layered perovskite F₄K₂Zn, substitutional S impurity at the F site (6-fold site), 1-in-20 replacement / SevenNet-l3i5 (machine-learned potential) / ΔE_sub 5.3 eV
monoclinic AgPt₂ (P2₁/m) / GGA-PBEsol / formation enthalpy 0.0 eV atom⁻¹
trigonal Co₂Cu₂In₃Sb₃ (P3m1) / HSE / electronic density of states near the Fermi level (within about 0.2 eV) 0.326 states/eV per atom
tetragonal Mg₄NiRh(100) (I422), 6.2 Å thick film / r²SCAN / work function Φ 3.5 eV
monoclinic S₄Se₂Sn₂Ta (C2/m) / r2SCAN+D3(BJ) / theoretical electronic band gap 0.0 eV
LaY5Sb3As3 (Cm) / PET-OMAD-S (machine-learned potential) / average volume per atom 27 Å^3/atom
hexagonal CaCdHP(112̄0) (P6₃mc), 8.4 Å thick film / PET-MAD-S 1.6 (machine-learned potential) / surface energy 0.8 J/m2
tetragonal B₂Co₅Ti₃ (P4/mbm) / optPBE-vdW / electronic density of states near the Fermi level (within about 0.4 eV) 0.710 states/eV per atom
scheelite GdNbO₄(101), 14.2 Å thick film / GGA-PBEsol / E_vac − E_VBM 5.4 eV
Au2AgZn4 (R-3m), (0001) surface, 20.7 Å film / r²SCAN / surface energy 0.9 J/m2
orthorhombic La₂Pt₃Si₄Sn (C222), substitutional Ga impurity at the Si site (site 2 of 3), 1-in-12 replacement / mBEEF / electronic density of states near the Fermi level (within about 0.4 eV) 0.322 states/eV per atom
Ag₃Cu, thin (110)-oriented layer, thickness ≈ 8 Å, indexed as {100} in the underlying cubic cell, Cd substituted for the outermost Ag / r²SCAN (remark: doubtful) / electronic density of states near the Fermi level (within about 0.2 eV) 0.276 states/eV per atom
orthorhombic Ag₄AlAu(010) (Cmmm), 6.3 Å thick film / GGA-PBEsol (remark: doubtful: the k-mesh, or the interpolation on it, may be too coarse) / work function Φ 4.5 eV
tetragonal Ni₄Sb₂Y (P4₂/mnm) / r2SCAN+rVV10 / theoretical electronic band gap 0.0 eV
hexagonal BiPt₂Sn(112̄0) (P6̄m2), 10.6 Å thick film / HSE12s / theoretical electronic band gap 0.0 eV
tetragonal Ba₂In₂O₅ (P4/mmm), substitutional Cd impurity at the In site, 1-in-8 replacement / PBEsol0 / theoretical HOMO-LUMO gap 0.000 eV
monoclinic Ga₄InN₆Y (Cm) / GGA-PBEsol / incompressibility 164 GPa
trigonal Cu₄NaS₄ (P3̄m1) / DFT-LDA / electronic density of states near the Fermi level (within about 0.4 eV) 0.247 states/eV per atom
tetragonal NiPd₄(001) (I4/mmm), 9.3 Å thick film / r²SCAN / surface energy 1.7 J/m2
tetragonal As₂BaIr₂(100) (I4/mmm), 8.1 Å thick film / r2SCAN+rVV10+SOC (remark: doubtful: it includes the strain energy of another functional's geometry) / surface energy 1.1 J/m2
monoclinic Ba₄In₂O (P2₁/m), substitutional S impurity at the O site, 1-in-4 replacement / N12 (remark: doubtful: it includes the strain energy of another functional's geometry) / ΔE_sub 2.3 eV
tetragonal Ag₂LaSi₂(100) (I4/mmm), 8.5 Å thick film / SCAN+rVV10 (remark: doubtful: it includes the strain energy of another functional's geometry) / surface energy 1.6 J/m2
rhombohedral CuPt₂Zn (R3̄m) / MACE-MPA-0 (machine-learned potential) / shear modulus (VRH average) 58.07 GPa / E_VRH 157.4 GPa / elastic stiffness c11 266.6 GPa / elastic stiffness c12 127.4 GPa / elastic stiffness c13 140.1 GPa / elastic stiffness c33 290.1 GPa
monoclinic N₂O₆Pd (P2₁/c), 2D slab, layer count 2 / v2-sregTM / directionally averaged hole effective mass (harmonic mean) 3.114 mₑ
cubic F₆Fr₂RbSc (Fm3̄m) / DD-r2SCANH / theoretical maximum bandgap in the neighbourhood of the Fermi energy 11.19 eV / theoretical HOMO-LUMO gap 11.19 eV
Sb4SeSTe4 (Pm) / HSE06+D3(BJ) / formation enthalpy -0.2 eV atom⁻¹
monoclinic BrCl₂NbO (C2) / r2SCAN+D3(BJ) / a 12.71 Å / lattice parameter b 3.888 Å / lattice constant c 10.99 Å
tetragonal AlPt₂Ti(110) (P4/mmm), 6.0 Å thick film / MS-B86bl (remark: doubtful: it includes the strain energy of another functional's geometry) / surface energy 1.9 J/m2
monoclinic BiO₃Sc(001) (P2₁/c), 7.5 Å thick film / GGA-PBEsol / surface energy 0.5 J/m2
trigonal Bi₂La₃Te(112̄0) (P3̄m1), 6.9 Å thick film / DFT-LDA / work function Φ 3.5 eV
orthorhombic Ga₄IrNi₃Y₂ (C222), substitutional Co impurity at the Ni site (4-fold site), 1-in-9 replacement / r²SCAN / ΔE_sub 0.6 eV
orthorhombic MgO₄SiZn (Pmc2₁), neutral Si-site vacancy, supercell size: 28 atoms / r²SCAN / avg. 1NN radial relaxation around the defect (+ outward, − inward) 0.241 Å / largest atomic shift in the host crystal 0.376 Å